Calculated properties

crystal	space group	case	theory	remark	result
monoclinic HfO2	P21/c	Nb on Hf's site next to Sr on Hf's site, charge -2, spin 1/2, about C1 symmetry, nucleus: O with 1 Hf at 1.98 Å, 1 Nb at 1.99 Å and 1 Sr at 2.43 Å, 1.99 Å from the atom with the most spin	HSE06 hybrid DFT	the sign means little, as η is near 1	e²qQ/h for ¹⁷O 2.07 MHz; electric field gradient asymmetry parameter 0.97
α-Al2O3	R-3c	Si on Al's site next to Zr on Al's site, charge -1, spin 1/2, about C1 symmetry, nucleus: O with 4 Al at 1.88 to 1.97 Å, 3.42 Å from the atom with the most spin	r2SCAN on HSE06 geometries	this charge is never the stable one	e²qQ/h for ¹⁷O 2.17 MHz; ∫(ρ↑ − ρ↓) dV over the atom's Voronoi cell 0.025 electrons
β-gallium oxide	-	F dopant on an O site next to a Ca dopant on a Ga site (FO–CaGa), charge +1, spin 1/2, on the O site with 3 Ga at a mean 1.91 Å and the Ga site with 6 O at a mean 2.00 Å, about C1 symmetry, nucleus: O with 3 Ga at 1.84 to 1.97 Å, 2.79 Å from the atom with the most spin	r2SCAN on HSE06 geometries	-	e²qQ/h for ¹⁷O 3.39 MHz; ∫(ρ↑ − ρ↓) dV over the atom's Voronoi cell 0.102 electrons
baddeleyite (zirconia)	-	interstitial H next to a Si dopant on a Zr site (H_i–Si_Zr), charge 0, spin 1/2, about C1 symmetry, nucleus: O with 3 Zr at 2.10 to 2.20 Å, 2.63 Å from the atom with the most spin	r2SCAN on HSE06 geometries	this charge is never the stable one	e²qQ/h for ¹⁷O 0.88 MHz; ∫(ρ↑ − ρ↓) dV over the atom's Voronoi cell 0.033 electrons
zircon-type hafnium silicate	-	Cu dopant on a Hf site (CuHf), charge +1, spin 2, about C1 symmetry, nucleus: O with 1 Si at 1.62 Å, 1 Cu at 2.06 Å and 1 Hf at 2.17 Å, 2.06 Å from the atom with the most spin	r2SCAN on HSE06 geometries	a lower, rearranged state exists	e²qQ/h for ¹⁷O 4.77 MHz; ∫(ρ↑ − ρ↓) dV over the atom's Voronoi cell 0.174 electrons
HZO	Pc, no. 7	Mn dopant on a Hf site (MnHf), polar orthorhombic phase, Hf and Zr in alternate (001) planes, charge +1, spin 2, about C1 symmetry, nucleus: O with 1 Mn at 1.90 Å, 1 Hf at 2.10 Å and 1 Zr at 2.26 Å, 1.9 Å from the atom with the most spin	r2SCAN on HSE06 geometries	a state with opposed spins is lower; the ground state is unsure	e²qQ/h for ¹⁷O -3.25 MHz; ∫(ρ↑ − ρ↓) dV over the atom's Voronoi cell 0.208 electrons
cubic Y2O3	Ia-3	Bi on Y's site, charge -1, spin 1/2, on the Y site with 6 O at a mean 2.28 Å, about C3 symmetry, nucleus: O with 4 Y at 2.25 to 2.32 Å, 5.69 Å from the atom with the most spin, mean of 3 alike	r2SCAN on HSE06 geometries	this charge is never the stable one	e²qQ/h for ¹⁷O -0.92 MHz; ∫(ρ↑ − ρ↓) dV over the atom's Voronoi cell 0.002 electrons
bixbyite indium oxide	-	O self-interstitial next to a Hf dopant on an In site (O_i–Hf_In), charge 0, spin 1/2, on the In site with 6 O at a mean 2.19 Å, about C1 symmetry, nucleus: O with 1 Hf at 2.07 Å, 1 O at 2.09 Å and 2 In at 2.09 to 2.19 Å, 2.09 Å from the atom with the most spin	r2SCAN on HSE06 geometries	this charge is never the stable one	e²qQ/h for ¹⁷O -3.74 MHz; ∫(ρ↑ − ρ↓) dV over the atom's Voronoi cell 0.390 electrons